Task: estimate the PBEsol ΔSCF on r2SCAN+rVV10 geometries result for a C atom (in CH3S; bonded to 3 H and S) of reacted MeSH (split into CH3S (on Rh) and H (on Rh)) on bare Rh(111) surface (θ = 1.01 nm⁻²) (remark: its lab check passed, but had no case like this; other products may be lower).
Answer: C 1s BE (vs. EF, one-point calibration to experiment) 284.93 eV